Q: What does r²SCAN give for Cl-substituted cubic ZnS (F-43m) ([Cl] = 4.0×10²⁰ cm⁻³, 1.56% of S sites) (periodically repeated neutral impurity with -43m point symmetry, at the pure host's r2SCAN lattice constants) (remark: not checked against measurements)?
A: The mean nearest-neighbor distance of Cl is 2.553 Å, the displacement of Cl from the lattice site is 0.00 Å and the mean nearest-neighbor distance of the replaced atom in the undoped host is 2.334 Å.